First-principles data

[PET-OMat-S (machine-learned potential)] ordered Mg0.2Cd0.8Se (I-4, No. 82): C44 = 22.40 GPa, Poisson's ratio (Voigt–Reuss–Hill average) = 0.342, longitudinal sound speed in the polycrystalline material = 3.653 km s⁻¹, vt (polycrystal) = 1.792 km s⁻¹, Debye temperature (elastic) = 194.4 K
[DFT-HSE06] HfZnN2 (R-3m, No. 166), (11-20) surface, 9.9 Å film: conduction band minimum below the vacuum level = 2.26 eV
[DFT-PBEsol] HgZn2MgSSe3 (Pm, No. 6) (remark: doubtful): low-frequency dielectric constant = 11.9
[SG4] Zn2Cu9Au3Ba6As10 (P2, No. 3), far pair (remark: doubtful: it includes the strain energy of another functional's geometry): defect–defect interaction energy (negative if attractive) = 0.350 eV
[DFT-PBEsol] Li2RbF3 (Immm, No. 71), (100) surface, 9.6 Å film: conduction band minimum below the vacuum level = 0.95 eV
[DFT-HSE06] Nb2CN (Cmc21, No. 36) (remark: doubtful: it includes the strain energy of another functional's geometry): ΔHf = -0.77 eV per atom
[PBEsol+DMFT] Ni2Pd4Si5Ge3 (Cm, No. 8): largest screened d-shell local moment in the paramagnetic phase = 0.018 μB, maximum short-time (τ = 0) d-shell moment = 0.973 μB, quasiparticle mass renormalisation = 1.044
[DFT-PBEsol] Al4Ni2PtIr (C2/m, No. 12): average volume per atom = 12.9 Å^3/atom